Computed values

| Crystal | System | Theory | Remark | Tilt of the tails from the surface normal [degrees] |
|---|---|---|---|---|
| clean Cu(111) single-crystal surface | ordered monolayer of the alkyne C14H26 (R-C≡CH → RCC* + ½ H2, R = dodecyl), packing density 4.55 molecules/nm², 1 per supercell | rev-vdW-DF2 | this kind of calculation missed its lab check; such tilts were far too large | 40 |